DFT results

| Compound | Theory | Shortest distance to an Hf atom at the transition state of the lowest-barrier hop [Å] | Adatom height at the transition state of the easiest hop, relative to the clean surface's outermost atom [Å] | Adatom spin moment magnitude (Hirshfeld) at the lowest-barrier hopping saddle point [μB] |
|---|---|---|---|---|
| titanium adatom on hafnium (0001) | PBEsol | 2.59 | 2.04 | 1.53 |